DFT results

Task: estimate the r2SCAN meta-GGA result for N incorporated on the O sublattice next to C incorporated on the O sublattice (N_O–C_O) in monoclinic hafnium dioxide (net charge +1, at the O lattice position having 3 Hf atoms 2.04 to 2.14 Å away).
Answer: Bader effective charge of an individual Hf atom at a distance of 3.1 Å from the defect center 2.61 e, Bader effective charge of an individual O atom at a distance of 3.2 Å from the defect center -1.29 e, Bader effective charge of an individual O atom at a distance of 3.3 Å from the defect center -1.35 e, Bader effective charge of an individual O atom at a distance of 3.5 Å from the defect center -1.31 e, Bader effective charge of an individual Hf atom at a distance of 3.6 Å from the defect center 2.64 e and Bader effective charge of an individual O atom at a distance of 3.6 Å from the defect center -1.31 e